According to r2SCAN, the barium strontium silicide BaSr$_2$Si$_6$ (No. 148) has a formation enthalpy of -0.41 eV atom⁻¹.
At the PBEsol level, COTi$_2$ (No. 160) shows a C13 of 112.9 GPa, a C33 of 534.2 GPa, a C44 of 114.9 GPa, a Poisson's ratio (Voigt–Reuss–Hill average) of 0.239, a longitudinal wave speed c$_L$ in a polycrystal of 9.214 km/s and an isotropic aggregate V$_S$ of 5.395 km/s.